First-principles data

HfW$_2$MoSi$_7$As (No. 65), two solute atoms far from each other / r²SCAN+rVV10 (remark: doubtful) / E$_{int}$ of the pair (< 0 for attraction): 0.103 eV
Au6Ag15Zn10Ni2 (C2/m), middle pair / DFT-HSE06 (remark: doubtful: it includes the strain energy of another functional's geometry) / E$_{int}$ of the pair (< 0 for attraction): 0.075 eV
Cu$_4$Zn$_2$Si$_2$TeSe$_7$ (No. 9), mid pair / vdW-DF2 (remark: doubtful: it includes the strain energy of another functional's geometry) / E$_{int}$ of the pair (< 0 for attraction): -0.052 eV
Sb$_{12}$Se$_2$Te$_{21}$ (No. 146), mid pair / vdW-DF-C09 (remark: doubtful: it includes the strain energy of another functional's geometry) / E$_{int}$ of the pair (< 0 for attraction): -0.333 eV
In$_7$PdSb$_8$ (No. 115), two solute atoms far from each other / DFT (LDA) (remark: doubtful: it includes the strain energy of another functional's geometry) / E$_{int}$ of the pair (< 0 for attraction): 0.019 eV
Hf$_4$W$_2$Al$_5$Sn (No. 8), dopants close together / DFT-HSE06 (remark: doubtful: it includes the strain energy of another functional's geometry) / E$_{int}$ of the pair (< 0 for attraction): 0.211 eV
Ni$_7$PdPt$_8$ (No. 139), mid pair / CHGNet 0.3.0 (machine-learned potential) / E$_{int}$ of the pair (< 0 for attraction): -0.029 eV
Zn$_{15}$CdS$_{10}$Te$_6$ (No. 156), mid pair / Stillinger-Weber (force field) / E$_{int}$ of the pair (< 0 for attraction): -0.068 eV